First-principles data

interstitial H in amorphous Sn-Zn oxide (Sn:Zn = 2:1) | DFT-r2SCAN (remark: a learned potential made the glass; not checked against measurements; the RPA puts such levels lower in energy; some of its traps are shallow in r2SCAN, and may ionise in a larger cell) | standard deviation among sites of the thermodynamic charge transition level (+1/-1) 0.34 eV | σ of ε(+1/-1) over sites, after any downhill hop at each charge 0.29 eV
aqueous-phase reaction of HF and H₃O⁺ with the Si cluster model SiH(SiH₃)(OH)-SiH₃ that breaks the Si–Si bond, 1 M pre-complexed etchant, +3 explicit H2O, associative route | r²SCAN-D4/SMD//B3LYP-D4 (remark: this method missed its lab check) | Gibbs free energy of activation ΔG‡ at 25 °C for the greatest climb from the reactants or any previously reached minimum 110.8 kJ/mol | log₁₀(k_TST/s⁻¹) per bond (25 °C, [preassociated etchant] = 1 M) -6.6
tetragonal P4mm PbZr₀.₅Ti₀.₅O₃(001) ferroelectric capacitor with Ir(001) electrodes under short-circuit boundary conditions, 16 cation planes thick, ending in (Zr,Ti)O2 below and PbO above, ordered alloy, fcc Ir strained to fit the film, abrupt single-domain model, polarized away from the top interface, planes counted from the interface that the polarization points away from | r²SCAN+rVV10 (remark: not checked against measurements) | out-of-plane polar offset Δz(cation–anion) at cation plane 7 0.42 angstrom | out-of-plane polar offset Δz(cation–anion) at cation plane 8 0.31 angstrom | out-of-plane polar offset Δz(cation–anion) at cation plane 9 0.41 angstrom | out-of-plane polar offset Δz(cation–anion) at cation plane 10 0.31 angstrom | out-of-plane polar offset Δz(cation–anion) at cation plane 11 0.41 angstrom | out-of-plane polar offset Δz(cation–anion) at cation plane 12 0.31 angstrom
reaction Ru(dmpd)2* + O* → Ru(CH3C(CH)CHC(CH2)CH3)(dmpd)* + OH* on Ru(0001) precovered with 5.0 O per nm², 1.59 nm² cell, dmpd: 2,4-dimethylpentadienyl | r²SCAN+rVV10//rev-vdW-DF2 (remark: the same calculation in rev-vdW-DF2 missed its lab check on clean surfaces' barriers; the clean surface's cell may differ in width) | coverage-induced shift of the transition-state energy from its clean-surface value, both relative to the gas phase 0.40 eV
Si dangling bond back-bonded to three Si atoms near the HfSiO₄/Si(001) interface, 0.5 Å into the Si from interface 2, the lower (001) face of Si against HfSiO4, total charge +1, reaction: Si-H → bare Si + H in a nearby bond | HISS (remark: one path at one site in one model; the same calculation in HSE06 missed its lab check) | E_‡ relative to the neutral passivated site and a separate hole at the Si VBM 2.26 eV | final-state energy relative to the neutral passivated site and a hole at the Si valence-band maximum 1.60 eV
an extra Rh atom in amorphous La2Si2O7, charge 0, mean over cells | DFT-r2SCAN (remark: a learned potential made the glass) | Q_Bader(Rh) at the saddle point of the migration path 0.22 e | total spin moment at the transition state (TS) of the hop 1 Bohr magnetons | shortest interatomic distance to Rh at the migration transition state 2.17 angstrom | transition-state strain energy of the glass matrix for migration 1.12 eV
amorphous In-Zn oxide (In:Zn = 1:5), Zn atom (bonded to 4 O and 1 H; to 4 O without the defect; 1.79 Å from the defect) at an O vacancy with one H 2.3 Å away (charge -1; as H on metal; the missing O was bonded to 1 In and 4 Zn; the metals nearest to the vacant site are Zn at 1.5 Å, Zn at 1.7 Å, Zn at 2.0 Å, Zn at 2.4 Å and In at 2.4 Å) | DFT-r2SCAN (remark: not checked against measurements; a learned potential made the glass; it may ionize in a larger cell; metals trap two of the electrons, and in HSE06 such forms are almost never as stable as charge +1; without the cell's charged background, about 0.2 eV higher per unit of positive charge; with the core hole its sign may differ) | initial-state zinc 1s core-electron binding energy minus its mean value in the film without defects -0.18 eV | initial-state Zn 1s core-level binding energy shift relative to the same atom in the defect-free structure 0.11 eV
sphalerite-type AlN with Fe occupying 16.7% of the cation sublattice, unstressed, disorder represented by a single Al₄₀Fe₈N₄₈ quasirandom cell | DFT-r2SCAN (remark: not checked against measurements; an electronic state is unsure) | a-axis lattice constant 4.400 angstrom